amorphous-phase SrTiO₃, reaction Sr-O + HCl → Sr-Cl + H-O of one molecule with one Sr-O bond, one representative 2.5 Å Sr–O bond, attacked Sr bonded to 8 O, leaving O bonded to 1 Ti and 3 Sr at 94°, 106° and 114° to the bond, before the molecule arrives; r2SCAN+rVV10 (remark: a learned potential made the glass); Bader atomic charge Q of the attacked strontium centre 1.59 e; AIM charge on the departing oxygen atom -1.28 e